DFT results

compound  symmetry  case  method  N(E) within ~0.2 eV of E<sub>F</sub> [states/eV per atom]
ordered Ta<sub>0.6</sub>Nb<sub>0.4</sub>W(110) surface  #10  film thickness 4.7 Å  optPBE-vdW  1.001
Li1 Ni2 Si1  -  (110) slab, about 10 Å thick, with copper in place of the outermost lithium  PBEsol  0.537
Ir2 Mg6 Rh1  -  (0001) slab, slab thickness of about 8 Å, surface indexed in the ordered cell  PBEsol  0.415
Mo4 Ta1 Ti2 W2(001) surface  #12  film thickness 20.1 Å  EV93  0.836